First-principles data

Crystal	Space group	System	Functional	Remark	Result
TiSSe	P3m1	sheet, 1 layer	SevenNet-0 (machine-learned potential)	doubtful: it includes the strain energy of another functional's geometry	E_f -1.22 eV/atom
NaMoO₂	R3̄m	(112̄0) face, 5.6 Å thick layer	DFT-PBEsol	-	ionization energy 2.07 eV